| crystal | case | method | remark | Cu 2p3/2 core-level binding energy (CLBE, Fermi-level reference, aligned to one measured peak) [eV] | Cu 2p3/2 CLS relative to the substrate component [eV] | initial-state term of ΔE_B(Cu 2p3/2) relative to the substrate line [eV] | Cu 2p3/2 core-level shift from the substrate line (final-state part only) [eV] |
|---|---|---|---|---|---|---|---|
| bare Cu(111) | surface Cu atom (bonded to 9 Cu, and to Si of the adsorbate; level with the adsorbate-free surface's top heavy atom) beside intact adsorbed SiF3, coverage 1.14 per nm² | r2SCAN ΔSCF on r2SCAN+rVV10 geometries | its lab check passed, but had no case like this | 933.24 | 0.43 | 0.61 | -0.18 |